Within MN12-L, a neutral vacancy on the barium sublattice in Ba2O6TaTi (space group Fm-3m) (cell size N_atoms = 40) is found to have a N(E) within ~0.4 eV of E_F of 0.191 states/eV per atom.
Within DFT-PBEsol, AsAu2RbS4 (space group I222) is found to have a polycrystalline transverse sound velocity of 1.064 km s⁻¹ and a Debye temperature Θ_D from the average sound velocity of 119.7 K.
Co4Ir3 (space group I4/mmm) was studied in PBEsol+DMFT, where its largest persistent d-electron local moment in the paramagnet equals 0.913 μ_B, its maximum instantaneous local moment of a d shell equals 1.672 μ_B and its quasiparticle mass enhancement equals 2.435.
Within PBEsol+DMFT, IrSiTi (space group P-6m2) is found to have a largest persistent d-electron local moment in the paramagnet of 0.202 μ_B, a maximum instantaneous local moment of a d shell of 1.608 μ_B and a quasiparticle mass enhancement of 1.162.
As substituting for V in α-V2O5 (space group Pmmn) (1 in 8) was studied in hybrid DFT (HSE06) (remark: doubtful: it relaxed to a cell whose proportions differ from the given one's by over 8%), where its calculated largest energy gap near the Fermi level equals 2.896 eV and its calculated HOMO-LUMO energy gap ΔE_HL equals 2.896 eV. Experiment gives undoped V2O5 (Pmmn) a band gap of 2.34 eV.
FeCo4Ga5 (space group P4/mmm) was studied in WC, where its total magnetic moment per atom equals 0.01 μB/atom.
Within DFT (r2SCAN), the (11-20) surface of Hf4AuC2P (space group P-6m2) (5.0 Å film) is found to have an E_vac − E_F of 3.74 eV.
the Ag2I4Te(100) surface (space group I4/m) (16.0 Å thick film) was studied in HLE17, where its E_vac − E_VBM equals 7.51 eV.
As4GeSiZn2 (space group Ama2) was studied in DFT-PBEsol, where its N(E) within ~0.4 eV of E_F equals 0.123 states/eV per atom and its energy of mixing ΔE_mix (reference states: ZnGeAs2 and ZnSiAs2, both in space group Ama2) equals -7.177 meV atom⁻¹.
the In2NTi2(10-11) surface (space group R-3m) (8.1 Å thick film) was studied in hybrid DFT (HSE06) (remark: doubtful: it includes the strain energy of another functional's geometry), where its γ_surf equals 1.64 J m-2.
K substituting for Cs (next to 6 Br) in Cs5AgBr4 (space group I4/mmm) (10% K) was studied in MS1, where its calculated largest energy gap near the Fermi level equals 1.907 eV and its calculated HOMO-LUMO energy gap ΔE_HL equals 1.907 eV.
Si2TiWZr (space group Cmmm) was studied in HSE03, where its bulk modulus B equals 189 GPa.
GaInSb2Se2Te4 (space group Pm) was studied in rev-vdW-DF2, where its volumetric mass density equals 6.212 g/cm³, its average nearest-neighbor distance equals 2.828 angstrom, its a-axis length equals 7.368 angstrom, its b-axis length equals 4.155 angstrom, its cell length c equals 19.47 angstrom and its ∠(a, c) of the conventional cell equals 100.3 deg.
Within r2SCAN+rVV10, a neutral vacancy on the phosphorus sublattice (9-fold site) in MgMn6P4 (space group P-6m2) (33-atom supercell, elemental reference states) is found to have an E_form of 3.89 eV.
the IrN3Sr3(0001) surface (space group P63/m) (13.1 Å thick film) was studied in hybrid DFT (HSE06) (remark: doubtful: it includes the strain energy of another functional's geometry), where its γ_surf equals 0.72 J m-2.
Within DFT (LDA), CuLiNb2Se6 (space group R3) (remark: doubtful: it includes the strain energy of another functional's geometry) is found to have an energy of mixing ΔE_mix (reference states: CuNbSe3 and LiNbSe3, both in space group R-3) of 7.374 meV atom⁻¹.
Within hybrid DFT (HSE06), a neutral strontium-on-aluminum antisite (site 1 of 3) in Al4InSr2Zn3 (space group P-4m2) (cell size N_atoms = 30) is found to have a N(E) within ~0.4 eV of E_F of 0.304 states/eV per atom.
Within r2SCAN+D3(BJ), a free-standing 2D crystal of S2Se4Sn3 (space group C2/m) (1 layer thick) is found to have an average nearest-neighbor distance of 2.630 angstrom, a vertical distance between the top and bottom atoms of 3.249 angstrom, an a-axis length of 3.770 angstrom and a b-axis length of 19.54 angstrom.
the Ba6PtS5(010) surface (space group C2/m) (6.7 Å thick film) was studied in rev-vdW-DF2, where its E_vac − E_VBM equals 3.52 eV.
Within GFN1-xTB (tight binding), an iron substitutional on silicon (site 1 of 4) in 8H-silicon carbide (space group P63mc) (12.5% Fe-doped) is found to have a calculated HOMO-LUMO energy gap ΔE_HL of 0.181 eV.
A neutral In vacancy (next to 2 Cl and 4 I) in In4ClI3 (space group Cmmm) (32-atom cell, from the pure elements) was studied in DFT (r2SCAN) (remark: doubtful: the cell's symmetry or starting geometry may have kept it from a lower structure), where its E_form equals 0.63 eV.
Within DFT (r2SCAN), AsI6MnTl (space group P312) is found to have an a-axis length of 7.446 angstrom and a cell length c of 7.633 angstrom.
Within HSE12, K2Se4TlV (space group I-42m) is found to have a calculated lowest direct bandgap of 2.568 eV.
Within HISS, the CrN5Ti4(001) surface (space group I4/mmm) (10.4 Å thick film) (remark: not the ground state) is found to have a calculated E_g of 0.00 eV.